{"compound": "MgSe", "space_group": "P6₃/m", "method": "r2SCAN+rVV10", "average volume per atom [Å³ per atom]": 31.4}
{"compound": "C₁₇H₁₄ClN₃O₄", "space_group": "C2/c", "method": "r2SCAN with spin–orbit coupling", "valence-band spin splitting [meV]": 0.00, "valence-band linear Rashba/Dresselhaus spin-splitting coefficient [eV Å]": 0.00, "CB spin splitting [meV]": 0.00, "spin-splitting parameter α of the conduction band [eV Å]": 0.00}